Simulation summary

compound  space group  system  functional  result
Hf2Mn3Ge  R-3m  neutral Mn vacancy, 24-atom cell  HSE06  density of states within about 0.4 eV of the Fermi energy 0.564 states/eV per atom; degree of spin polarisation around E_F -27.57 %; net spin magnetisation per cell 28.35 Bohr magnetons; maximum spin magnetic moment on a single atom 3.436 Bohr magnetons
ordered Na0.5Li0.5BaNb2O6  I4/mmm  -  vdW-DF-C09  density of states within about 0.4 eV of the Fermi energy 0.174 states/eV per atom
MnGa5  I4/mcm  -  r²SCAN  density of states within about 0.4 eV of the Fermi energy 0.435 states/eV per atom; degree of spin polarisation around E_F -47.46 %; maximum spin magnetic moment on a single atom 2.856 Bohr magnetons
NiAg4Al5  Pm  -  r2SCAN+rVV10  density of states within about 0.4 eV of the Fermi energy 0.260 states/eV per atom
BaAuGe  P213  Pt(Au), doped with 12.5% platinum  r2SCAN+SOC  density of states within about 0.4 eV of the Fermi energy 0.454 states/eV per atom
Sc2Cu3  I4/mmm  -  SG4  density of states within about 0.4 eV of the Fermi energy 0.643 states/eV per atom
Sr3Ag2In9  C2/m  neutral In-on-Sr antisite (17-fold site), 28-atom cell  LDA  density of states within about 0.4 eV of the Fermi energy 0.342 states/eV per atom
In2Al2N3Sb  Pm  C(N) (site 3 of 6), site fraction 1/12  GAM  density of states within about 0.4 eV of the Fermi energy 0.092 states/eV per atom
BaRuAs  P4/nmm  -  BEEF-vdW  density of states within about 0.4 eV of the Fermi energy 0.657 states/eV per atom
LaScAl4  Pmma  Si substituting for Al (site 1 of 3), 1 in 16  r²SCAN  density of states within about 0.4 eV of the Fermi energy 0.475 states/eV per atom
Zr4VCN4  P1  -  HSE06  density of states within about 0.4 eV of the Fermi energy 0.313 states/eV per atom
Ta5Ga2C3  R-3m  Cl(C) (site 2 of 2), doped with 16.7% chlorine  r²SCAN  density of states within about 0.4 eV of the Fermi energy 0.343 states/eV per atom
antiperovskite MgCo3C  -  -  PBEsol+SOC  density of states within about 0.4 eV of the Fermi energy 0.953 states/eV per atom; maximum spin magnetic moment on a single atom 0.388 Bohr magnetons; largest absolute orbital contribution to an atom's magnetic moment 0.047 Bohr magnetons
HfZr4C5  C2/m  W substituting for Zr (site 1 of 2), 1 in 12  r2SCAN+SOC  density of states within about 0.4 eV of the Fermi energy 0.180 states/eV per atom
RuCoNi2  P-6m2  -  PBEsol  density of states within about 0.4 eV of the Fermi energy 1.343 states/eV per atom; degree of spin polarisation around E_F -30.48 %; VRH shear modulus G 105.1 GPa; Young's modulus E in the Hill approximation 277.1 GPa; elastic constant C11 412.6 GPa; elastic constant C12 206.5 GPa
W3B  Cmcm  V(W)^{0} (11-fold site), simulation box of 24 atoms  BLYP  density of states within about 0.4 eV of the Fermi energy 0.553 states/eV per atom
Mg6IrPd2  P-3m1  -  MS0  density of states within about 0.4 eV of the Fermi energy 0.337 states/eV per atom
TaNb2WP4  Pmm2  -  r²SCAN  density of states within about 0.4 eV of the Fermi energy 0.315 states/eV per atom
α-Ti  -  Ga(Ti), doped with 2.08% gallium  PBEsol  density of states within about 0.4 eV of the Fermi energy 1.247 states/eV per atom
RhNiAl2  P4/mmm  Pt(Rh) (next to 8 Al and 6 Ni), doped with 8.33% platinum  r²SCAN  density of states within about 0.4 eV of the Fermi energy 0.480 states/eV per atom
Y2Ge3  Immm  -  r²SCAN  density of states within about 0.4 eV of the Fermi energy 0.326 states/eV per atom
ordered CdSn0.5Si0.5As2  I-42m  Cu(i)^{0}, simulation box of 32 atoms  r2SCAN+D3(BJ)-ATM  density of states within about 0.4 eV of the Fermi energy 0.131 states/eV per atom
Ta2IrAl3  P63/mmc  neutral Ir vacancy, 36-atom cell  LDA  density of states within about 0.4 eV of the Fermi energy 0.565 states/eV per atom
NbWS2Se2  Cm  -  HSE06+D3(BJ)  density of states within about 0.4 eV of the Fermi energy 0.289 states/eV per atom
Ti2Ni2Zn3  R-3m  -  r²SCAN  density of states within about 0.4 eV of the Fermi energy 0.461 states/eV per atom
La3IrIn3Sn2  P-62m  Y(La), doped with 11.1% yttrium  PBEsol  density of states within about 0.4 eV of the Fermi energy 0.400 states/eV per atom
MgLaZn  P31m  Ga(Zn) (next to 6 La and 3 Mg), site fraction 1/9  MS0  density of states within about 0.4 eV of the Fermi energy 0.803 states/eV per atom
Zr2RuGa8  P4/mmm  In substituting for Ga (site 2 of 3), 1 in 32  PBEsol  density of states within about 0.4 eV of the Fermi energy 0.372 states/eV per atom
rock-salt HfC  Fm-3m  Ag substituting for Hf, 1 in 16  HSE06  density of states within about 0.4 eV of the Fermi energy 0.143 states/eV per atom
MgYAu4Al2  R-3m  neutral Al vacancy, 32-atom cell  SCAN+rVV10  density of states within about 0.4 eV of the Fermi energy 0.353 states/eV per atom
CaLa3Se4  Pm-3m  La(Ca)^{0}, simulation box of 32 atoms  r²SCAN  density of states within about 0.4 eV of the Fermi energy 0.532 states/eV per atom
Ba4CaAl5Sn  P-6m2  -  r²SCAN  density of states within about 0.4 eV of the Fermi energy 0.339 states/eV per atom